DFT results

an O vacancy with added F near the interface of orthorhombic HfO2(100) on amorphous SiO2, 0.7 Å into the orthorhombic HfO2 from interface 1 by hybrid DFT (HSE06) (remark: one site in one model; not checked against measurements) -> binding energy (positive if bound) relative to interstitial F 4.6 Å into the orthorhombic HfO2 (Fermi level at the CBM of orthorhombic HfO2) 1.06 eV